Calculated properties

r²SCAN+D3(BJ)-ATM predicts that bismuth antimonate (BiSbO₄) (P1, #1) has an average electronic part of the relative permittivity of 5.600 and a long-wavelength refractive index n_∞ averaged over polarisation directions of 2.366.
HLE17 gives Sr₂Ca₂IBr₇ (Cm, #8) a directionally averaged hole effective mass (harmonic mean) of 1.706 m_0.
PBEsol gives Ca₂CuZn₆ (P3̄m1, #164) (remark: doubtful) a density of electronic states g(E) within roughly 0.2 eV on either side of the Fermi level of 0.410 states/eV per atom.
r2SCAN predicts that BSiGeP (Cc, #9) has an E_form of -0.11 eV/atom.
HSE06 gives CaCo₂Si₂ (I4/mmm, #139) (+2% uniaxial strain along [110]) a lowest zone-center optical phonon frequency (negative if imaginary) of 204.8 1/cm.
LDA gives Ag₂YInI₆ (R3, #146) a m_e* of 0.60 m_0.
r2SCAN gives TaPd2Al (P4/mmm) a volume of 15.1 Å3/atom.
HSE06 predicts that ZnHgS2 (Pmn21) (-0.75% biaxial strain in the (001) plane) has a lowest zone-center optical phonon frequency (negative if imaginary) of 19.26 1/cm.